crystal; symmetry; method; result
F6 Nb1 Ra1; C2/m; DFT-r2SCAN; effective mass of holes at 11° to the ab-plane normal 27 m_e
Al1 Li2 Mn3 O8; C2/m; r²SCAN+U; "effective mass of holes at 21° to the ab-plane normal 1.1 m_e; hole eff. mass (b direction) 3.6 m_e"
Cr1 O4 Y1; P21/c; r²SCAN+U; "hole effective mass at 4° from the a axis 2.1 m_e; hole eff. mass (b direction) 4.1 m_e; effective mass of holes at 4° to the ab-plane normal 11 m_e"
Cs1 F6 Ga1 Ni1; Imma; r²SCAN+U; hole effective mass along [100] 1.8 m_e